tetragonal Pt₂AgO₆ in P4₂/mnm, (110) facet / r2SCAN / surface energy: 1.06 J/m²
orthorhombic Sn₄Pb₃In₂Ni₁₀Ge₁₀ in Amm2, (010) facet, spin-unpolarized / PBEsol / surface energy: 0.36 J/m²